* low-density a-InGaZnO4 (ρ = 5.53 g/cm³), Ga atom (neighbours O at 1.81, 1.82 and 1.83 Å; H at 1.73 Å; nearest metal Zn at 3.15 Å; 1.73 Å from the defect) at an O vacancy holding two H (charge +1; as two H on metals; the missing O was bonded to 1 Ga and 2 Zn; nearest metals Zn at 1.8 Å, Ga at 2.2 Å, Zn at 2.5 Å, Zn at 3.3 Å and Ga at 3.7 Å): LAK on r2SCAN geometries (remark: a learned potential made the glass; the structure isn't a minimum in HSE06; this form is never the stable one in HSE06) s-projected atomic spin population (PAW sphere) -0.002 electrons, p-projected spin density integrated over the atomic PAW sphere 0.009 electrons, d-projected spin population within the atomic PAW sphere 0.011 electrons